DFT results

| Crystal | Space group | Case | Method | Remark | Result |
|---|---|---|---|---|---|
| perovskite modification of SrTiO3 | - | Cc-phase film, (110) orientation, epitaxially clamped to SrRuO3 | GGA-PBEsol | not checked against measurements | lowest Γ-point optical phonon frequency (20-atom cell, no LO-TO splitting) 30 cm-1; frequency of the highest zone-center optical mode (20 atoms per cell, no LO/TO splitting) 820 cm-1 |
| amorphous Si2N2O with 1.7 NH2, 3.4 OH and 3.4 NH per nm² | - | tetrakis(ethylmethylamido)hafnium adsorbed, 1.18 nm² cell | rev-vdW-DF2//r2SCAN+rVV10 | not checked against measurements; crowded by its periodic images; one patch of a glass that a learned potential made; the slab has a lower form | energy of molecular adsorption, with negative values meaning bound -1.14 eV |
| a-Si3N4 surface bearing 4.3 NH2 groups and 4.3 NH groups per nm² | - | reaction N-H* + HfCl4 → N-HfCl3* + HCl at a full inhibitor layer of 1,2,4-triazole (bound by triazole + NH2* → C2H2N3* + NH3; 3.4 per nm²), in-plane cell area 1.16 nm², pressure of the gas 10 Pa | transition-state theory on rev-vdW-DF2//r2SCAN+rVV10 | not checked against measurements; its edge-sharing tetrahedra may be unusually reactive; one patch of a glass that a learned potential made; the slab has a lower form; with estimated vibrations | log10 of the net rate per site in s⁻¹ at 150 °C, ignoring competing reactions -10.1; log10 of the net rate per site in s⁻¹ at 250 °C, ignoring competing reactions -6.8; log10 of the net rate per site in s⁻¹ at 350 °C, ignoring competing reactions -5.8 |
| zirconium (Zr) | No. 194 | P substituting for Zr at the I2 intrinsic stacking fault on (0001) | PBEsol on r2SCAN geometries | not checked against measurements | ΔE_seg (site adjacent to the fault plane, nearest position, negative = segregation favored) -0.442 eV |
| bcc tungsten (100) surface beneath a thin TiN film quenched from the melt | - | overlayer of 44 atoms/nm², configurational average (n = 2), 161 Å² surface supercell | PBEsol + Boltzmann transport | the same calculation in r2SCAN missed its lab check; a learned potential made the layer; the bare face reconstructs in this cell; so thin a layer can crystallize, which makes the result depend on the cell; a lower electronic state was found but not used | 1 − p, with p the Fuchs specularity parameter (0 for specular reflection) 0.761; dρ/d(1/t) per surface in the thick-film limit 13.17 μΩ cm nm |
| a-SiC:H with 42 at.% H (modeled as Si40C44H60) | - | one Ar atom, one amorphous cell, at the diffusion path's bottleneck, nearest atom 1.6 Å from its center in the gas-free matrix, minimum penetrant–matrix distance Ar–H 2.02 Å | PBE0-D3(BJ) on r2SCAN+rVV10 geometries | not checked against measurements; the glass is a bond-switching model | E_a for permeation (highest transition state on the easiest route through the glass vs. the free gas) 1.27 eV; migration barrier from the lowest-energy site to the highest saddle point on the most favorable path through the glass 1.21 eV |
| a-HfO2 (6.7 OH/nm²) | - | C atom (bonded to 2 H, C and Ga; one of 3 alike) of intact adsorbed GaEt3, adsorbate coverage of 0.84 per nm² | HSE06 ΔSCF on r2SCAN+rVV10 geometries | its lab check passed, but had no case like this; one small patch, and a learned potential made the glass | C 1s BE (vs. E_vac of the adsorbate-free surface, one-point calibration to experiment) 287.50 eV |
| interstitial O in amorphous InGaZnO4 of low density (5.53 g/cm³) | - | at a site where it rests at charge 0 as a peroxide ion, with O bonded to Zn at 1.98 Å, In at 2.17 Å, and O bonded to Ga at 1.99 Å, Zn at 2.05 Å, In at 2.57 Å | DD-PBE0 | a learned potential made the glass; not checked against measurements, and a related check on crystals missed; a single hole may be bound too weakly; one site in one model | effective U of the defect -1.22 eV |
| hydrogen interstitial (H_i) in a-In-Ga-Zn-O with In:Ga:Zn = 3:1:1 | - | realization no. 2 of the 168-atom cell | HSE06 (relaxed in HSE06) + transition-state theory with r2SCAN prefactors | a learned potential made the glass; the activation energy is too high, to judge by measurements; the highest saddle's energy is only estimated | diffusion activation energy of the defect (charge state +1, 100–400 °C) 1.29 eV; log10 of the pre-exponential factor of the diffusion coefficient in cm²/s, q = +1, from 100 to 400 °C -0.8 |
| titanium disilicide (TiSi2) | No. 70 | (111) surface plane, outer planes as cut: Si/Ti/Ti/Si at depths of 0.0/0.3/1.3/1.6 Å, axes: 4.8 × 8.3 × 8.5 Å | RPBE//rev-vdW-DF2 | not checked against measurements | surface energy (at mid-range chemical potentials) 1.87 J/m2 |
| polar orthorhombic (Pca21) ZrO2 with Gd on 3.12% of the cation sites, Ga on 3.12% of the cation sites and compensating vacancies on 1.56% of the O sites | - | stress-free, one quasi-random Zr30GdGaO63 cell, single domain, axis 1 the long one and 3 along the polarization as counted from fluorite | r2SCAN+rVV10 | not checked against measurements | elastic constant C44 74 GPa; elastic constant C55 70 GPa; elastic constant C66 109 GPa |
| In-Ga-Zn oxide (amorphous, 1:3:2 metal atomic ratio) | - | Ga atom (with a share of the trapped electrons; neighbours O at 1.85, 1.89 and 1.97 Å; nearest metal In at 2.64 Å; 1.71 Å from the defect) at an O vacancy (charge 0; the missing O was bonded to 3 In and 1 Ga; nearest metals Ga at 1.7 Å, In at 2.2 Å, In at 2.5 Å, In at 2.6 Å and Zn at 3.1 Å) | HSE06 on r2SCAN geometries | such values missed their lab check; a learned potential made the glass; the sign means little, as η is near 1 | ⁷¹Ga quadrupole coupling constant (C_Q) -24.8 MHz; EFG asymmetry parameter η 0.99 |